HSE06@PBE gives a two-dimensional structure of monoclinic Sb2S3 (antimony(III) sulfide) (C2/m) (1-layer-thick film) a computed direct band gap of 1.935 eV. In the lab, bulk Sb2S3 (Pnma) shows a smallest direct gap of 1.72 eV (single crystal, direct, optical absorption).